Simulation summary

crystal, case, theory, remark, average ICOHP of the intact Ga–As back bonds before surface modification (lifted surface Ga bonded to 3 added Cl) [eV], ⟨ICOHP⟩ of intact Ga–As back bonds after modification (lifted surface Ga carrying 3 added Cl) [eV]
clean GaAs(110) surface after uptake of 11.8 Cl atoms/nm², A = 1.35 nm² per surface cell, r2SCAN+rVV10, "a rebuilt layer, which a real surface needn't reach; from a provisional projection", -5.55, -5.17